Simulation summary

compound  symmetry  system  functional  remark  surface energy γ [J/m2]
Cs4SiTe4  P-43n  (110) surface  r²SCAN+rVV10  perhaps lowered by a distortion  0.33
Co2Sn3Te3  No. 148  (02-21) surface plane, NM calculation  DFT-r2SCAN  -  0.68
Lu2Si2O7  No. 14  (010) surface plane  DFT-r2SCAN  -  1.22
Sr2AuTe  No. 63  (101) surface plane  r²SCAN+rVV10  -  0.53